Calculated properties

crystal & space group & case & method & calculated band gap [eV] \\
\hline
CuAl4 & R-3m & (10-11) surface, 9.7 Å film & r2SCAN & 0.00 \\